the Au/o-Hf0.5Zr0.5O2/Au stack in short circuit ((001)-oriented Pca2_1 film, (111)-oriented metal) (8 cation planes thick, ordered alloy, fcc Au strained to fit the film, abrupt single-domain model, polarization counted from cubic fluorite, polarized from bottom to top, with one O moved from the film's outermost layer into the electrode at the top interface, one per 79 Å², neutral cell, planes counted from the interface that the polarization points away from) was studied in r2SCAN+rVV10 (remark: not checked against measurements; an electrode reconstructed; the defect may be spread over several sites), where its defect-induced band-edge shift in cation plane 7 (referenced to EF) equals -0.35 eV and its defect-induced band-edge shift in cation plane 8 (referenced to EF) equals -0.29 eV.